{"compound": "MnGeOS", "space_group": "P4/nmm", "method": "DFT-r2SCAN", "plasma frequency ωp [eV]": 3.56, "square root of the mean-square Fermi velocity [×10⁵ m/s]": 4.49, "ρ0λ product [×10⁻¹⁶ Ω m²]": 18.8, "ħω_p,min [eV]": 1.28, "max. plasma freq. [eV]": 4.27, "resistivity–mean free path product along the best axis [×10⁻¹⁶ Ω m²]": 13.4}
{"compound": "Zr2Ta3Ru", "space_group": "P63/mmc", "method": "DFT-r2SCAN", "plasma frequency ωp [eV]": 3.11, "square root of the mean-square Fermi velocity [×10⁵ m/s]": 3.82, "ρ0λ product [×10⁻¹⁶ Ω m²]": 20.7, "ħω_p,min [eV]": 2.65, "max. plasma freq. [eV]": 3.32, "resistivity–mean free path product along the best axis [×10⁻¹⁶ Ω m²]": 19.0}
{"compound": "YNiHf2N4", "space_group": "Cmcm", "method": "DFT-r2SCAN", "plasma frequency ωp [eV]": 1.91, "square root of the mean-square Fermi velocity [×10⁵ m/s]": 2.77, "ρ0λ product [×10⁻¹⁶ Ω m²]": 39.7, "ħω_p,min [eV]": 0.99, "max. plasma freq. [eV]": 2.76, "resistivity–mean free path product along the best axis [×10⁻¹⁶ Ω m²]": 20.7}
{"compound": "Sr2Cu3AgSn4", "space_group": "P-4m2", "method": "DFT-r2SCAN", "plasma frequency ωp [eV]": 5.43, "square root of the mean-square Fermi velocity [×10⁵ m/s]": 8.31, "ρ0λ product [×10⁻¹⁶ Ω m²]": 14.3, "ħω_p,min [eV]": 4.71, "max. plasma freq. [eV]": 5.75, "resistivity–mean free path product along the best axis [×10⁻¹⁶ Ω m²]": 12.5}
{"compound": "CeCu3Cr4O12", "space_group": "Im-3", "method": "r2SCAN+U", "plasma frequency ωp [eV]": 0.46, "square root of the mean-square Fermi velocity [×10⁵ m/s]": 0.98, "ρ0λ product [×10⁻¹⁶ Ω m²]": 247, "current spin polarisation P [%]": 89}
{"compound": "FeNi5Pt6", "space_group": "Immm", "method": "DFT-r2SCAN", "plasma frequency ωp [eV]": 5.66, "square root of the mean-square Fermi velocity [×10⁵ m/s]": 4.23, "ρ0λ product [×10⁻¹⁶ Ω m²]": 8.88, "ħω_p,min [eV]": 5.30, "max. plasma freq. [eV]": 5.87, "resistivity–mean free path product along the best axis [×10⁻¹⁶ Ω m²]": 8.38}
{"compound": "CdPd2PtO6", "space_group": "Cmmm", "method": "DFT-r2SCAN", "plasma frequency ωp [eV]": 0.56, "square root of the mean-square Fermi velocity [×10⁵ m/s]": 1.19, "ρ0λ product [×10⁻¹⁶ Ω m²]": 225, "ħω_p,min [eV]": 0.22, "max. plasma freq. [eV]": 0.87, "resistivity–mean free path product along the best axis [×10⁻¹⁶ Ω m²]": 111}
{"compound": "CePd3In2", "space_group": "Pnma", "method": "DFT-r2SCAN", "plasma frequency ωp [eV]": 2.92, "square root of the mean-square Fermi velocity [×10⁵ m/s]": 3.83, "ρ0λ product [×10⁻¹⁶ Ω m²]": 23.9, "ħω_p,min [eV]": 2.07, "max. plasma freq. [eV]": 3.83, "resistivity–mean free path product along the best axis [×10⁻¹⁶ Ω m²]": 14.0}
{"compound": "Sr2Au5Si3", "space_group": "Ibam", "method": "DFT-r2SCAN", "plasma frequency ωp [eV]": 3.25, "square root of the mean-square Fermi velocity [×10⁵ m/s]": 5.03, "ρ0λ product [×10⁻¹⁶ Ω m²]": 25.6, "ħω_p,min [eV]": 3.10, "max. plasma freq. [eV]": 3.50, "resistivity–mean free path product along the best axis [×10⁻¹⁶ Ω m²]": 21.3}
{"compound": "MgVRuRh", "space_group": "F-43m", "method": "DFT-r2SCAN", "plasma frequency ωp [eV]": 1.49, "square root of the mean-square Fermi velocity [×10⁵ m/s]": 4.15, "ρ0λ product [×10⁻¹⁶ Ω m²]": 103}
{"compound": "Y4Rh3Si", "space_group": "Pmm2", "method": "DFT-r2SCAN", "plasma frequency ωp [eV]": 2.24, "square root of the mean-square Fermi velocity [×10⁵ m/s]": 2.77, "ρ0λ product [×10⁻¹⁶ Ω m²]": 30.0, "ħω_p,min [eV]": 1.35, "max. plasma freq. [eV]": 2.90, "resistivity–mean free path product along the best axis [×10⁻¹⁶ Ω m²]": 17.5}
{"compound": "Nb4SnSiC2", "space_group": "P-6m2", "method": "DFT-r2SCAN", "plasma frequency ωp [eV]": 4.27, "square root of the mean-square Fermi velocity [×10⁵ m/s]": 4.51, "ρ0λ product [×10⁻¹⁶ Ω m²]": 14.8, "ħω_p,min [eV]": 2.63, "max. plasma freq. [eV]": 4.89, "resistivity–mean free path product along the best axis [×10⁻¹⁶ Ω m²]": 11.3}
{"compound": "La2MgCo2", "space_group": "P4/mbm", "method": "DFT-r2SCAN", "plasma frequency ωp [eV]": 2.03, "square root of the mean-square Fermi velocity [×10⁵ m/s]": 2.64, "ρ0λ product [×10⁻¹⁶ Ω m²]": 34.7, "ħω_p,min [eV]": 1.98, "max. plasma freq. [eV]": 2.05, "resistivity–mean free path product along the best axis [×10⁻¹⁶ Ω m²]": 32.5}
{"compound": "Hf2RhAl3", "space_group": "P63/mmc", "method": "DFT-r2SCAN", "plasma frequency ωp [eV]": 3.24, "square root of the mean-square Fermi velocity [×10⁵ m/s]": 3.28, "ρ0λ product [×10⁻¹⁶ Ω m²]": 17.7, "ħω_p,min [eV]": 2.40, "max. plasma freq. [eV]": 4.46, "resistivity–mean free path product along the best axis [×10⁻¹⁶ Ω m²]": 10.4}
{"compound": "La2MnIr4Ga3", "space_group": "P-4m2", "method": "DFT-r2SCAN", "plasma frequency ωp [eV]": 2.51, "square root of the mean-square Fermi velocity [×10⁵ m/s]": 3.75, "ρ0λ product [×10⁻¹⁶ Ω m²]": 31.0, "ħω_p,min [eV]": 2.32, "max. plasma freq. [eV]": 2.60, "resistivity–mean free path product along the best axis [×10⁻¹⁶ Ω m²]": 29.8}
{"compound": "Pt", "space_group": "R-3m", "method": "DFT-r2SCAN", "plasma frequency ωp [eV]": 7.55, "square root of the mean-square Fermi velocity [×10⁵ m/s]": 4.51, "ρ0λ product [×10⁻¹⁶ Ω m²]": 4.38, "ħω_p,min [eV]": 6.28, "max. plasma freq. [eV]": 8.11, "resistivity–mean free path product along the best axis [×10⁻¹⁶ Ω m²]": 3.77, "expt.": "Pt (Fm-3m): plasma energy 6.6 eV (300 K, infrared Drude fit)"}